Simulation summary

compound; symmetry; case; method; mh* (harmonic average over directions) [m₀]
SrBaGe4O6; Amm2; -; rSCAN; 0.485
ZnBaO2; P3121; -; mBJ; 2.646
MgAgAs-type PtTiGe; -; +0.75% uniaxial strain along [110]; TASK; 0.576
Sn2GeS6; R-3; at 1 GPa; r2SCAN+rVV10; 0.920